Al2SrLi4N4 (No. 14); r2SCAN; net magnetization 0.0 μ_B/atom
Ga3Tb (No. 194), (20-21)-oriented surface; r2SCAN; work function φ 4.1 eV
Pt3Pd4Ni2 (No. 139); r2SCAN; E_f -0.1 eV per atom
Au8Cu2Pd5Zr5 (No. 13), (10-2)-oriented surface; r2SCAN; surface energy per unit area 1.7 J m⁻²
PdBaSi (No. 198), (210)-oriented surface; PBEsol; work function φ 3.2 eV
Zn2Ir4NaKGe4 (No. 99); r2SCAN+rVV10; E_f -0.3 eV per atom
Bi2Pd2Ba (No. 11), (100)-oriented surface; r2SCAN+rVV10; work function φ 3.8 eV
TiHgO3 (No. 148); r2SCAN+U; crystal density 7.94 g/cm3; decomposition energy ΔEd (compound minus competing phases) 58 meV/atom
Cu2Ga2W3MoO16 (Pc); HSE06; net magnetization 0.0 μ_B/atom
ZnRu2Si (No. 225); a learned potential, on slabs that it relaxed and DFT didn't; area-weighted surface energy of the Wulff shape (MLIP-relaxed slabs, no DFT relaxation) 2.43 J m⁻²; Wulff area fraction of the main facet family from slabs relaxed with a machine-learning potential but not with DFT 71 %; flatness of the equilibrium crystal shape from slabs relaxed with a machine-learning potential rather than DFT 1; elongation of the Wulff polyhedron based on surface slabs relaxed by a machine-learned force field instead of DFT 1; Wulff shape sphericity (MLIP-relaxed slabs, no DFT relaxation) 0.95
Nb2O5 (No. 62); r2SCAN; B0 101 GPa
InTlSe2 (No. 166); HSE06; theoretical electronic band gap 0.4 eV; vs experiment: InTlSe2 (I4/mcm): band gap 1.2 eV (indirect)
BiSe2 (No. 12); HSE06; theoretical electronic band gap 1.2 eV
K6Au2PbO2 (Fd-3m); r2SCAN+rVV10; volume per atom 27 A^3/atom
VCrN2 (No. 194), (10-10)-oriented surface; r2SCAN; work function φ 4.7 eV
Pd2FeSc (No. 139), (112)-oriented surface; r2SCAN; surface energy per unit area 1.4 J m⁻²